DFT results

According to r2SCAN, an O atom (bonded to 1 In and 2 Ga; 2.93 Å from the defect) at an O vacancy holding one H (charge -1; as H on metal; the missing O was bonded to 2 In and 1 Zn; nearest metals In at 2.1 Å, In at 2.1 Å, Zn at 2.2 Å, Zn at 2.7 Å and Zn at 3.6 Å) in amorphous InGaZnO4 of low density (4.75 g/cm³) (remark: such values missed their lab check; a learned potential made the glass; metals trap two of the electrons, and in HSE06 such forms are almost never as stable as charge +1) has a ¹⁷O QCC (C_Q) of 5.05 MHz and an electric-field-gradient (EFG) asymmetry η of 0.32.